Computed values

CuAu-ordered GaAlAs2 (space group P-4m2), Sr on Al's site, an ordered alloy by DD-RSH-CAM (remark: a lower state may be missing; this method missed its lab check on levels) → ZPL of the conduction-band-to-defect transition (initial charge state 0) 1.33 eV, structural relaxation energy after a defect of charge 0 captures an electron 0.27 eV, ⟨ħω⟩ (e⁻ capture, initial q = 0) 20 meV, classical barrier for electron capture by multiphonon emission at a center of charge 0 1.05 eV, emission maximum assuming radiative electron capture by a center of charge 0 1.06 eV, luminescence band width at 300 K for capture of an electron by the defect with charge 0 0.28 eV
interstitial H in amorphous In-Si oxide (In:Si = 14:1) by HISS (remark: a learned potential made the glass; not checked against measurements; some of its traps are shallow in r2SCAN, and may ionise in a larger cell) → standard deviation over samples of the +1/-1 transition level, between each charge's most stable site 0.16 eV
bixbyite-phase In2O3(111) after hydroxylation, with 3.4 OH/nm² in bridging positions, surface In atom (bonded to 5 O; 1.5 Å below the adsorbate-free surface's top heavy atom) beside the adsorbed product of the step O-InMe2* + H2O2 → O-InMe(OMe)* + H2O (earlier: InMe3 binds at O-H and loses Me as CH4), 0.56 nm⁻² coverage by HSE06 ΔSCF on r2SCAN+rVV10 geometries (remark: its lab check passed, but had no case like this; its calibration, in a metal, may not carry over; the product may have lower forms) → In 3d5/2 core ionization energy (relative to the vacuum level of the surface with no adsorbate, calibrated using one experimental peak) 448.81 eV
amorphous phase of In-Ga-Zn-O with 2:1:3 cation stoichiometry, O atom (bonded to 1 In and 2 Zn at 1.92 to 2.13 Å), quenched sample no. 6, free of defects by r2SCAN meta-GGA (remark: such values missed their lab check; a learned potential made the glass) → ¹⁷O quadrupolar coupling constant C_Q -1.49 MHz, quadrupolar asymmetry 0.24